DFT results

Q: What does revTPSS give for W2AlGaSe8 [Cm]?
A: The cell volume per atom is 21.3 Å³/atom.

Q: What does GGA-PBEsol give for Zr4CuC2N [R-3m]?
A: The cell volume per atom is 13.9 Å³/atom.